Calculated properties

AuCu$_{7}$O$_{4}$ (space group P2/m, monoclinic) by DFT (PBEsol) → average Au-site bond length (2 nearest neighbors) 2.043 Å
InAuO (space group P4222) by r2SCAN meta-GGA (remark: doubtful) → average Au-site bond length (2 nearest neighbors) 2.028 Å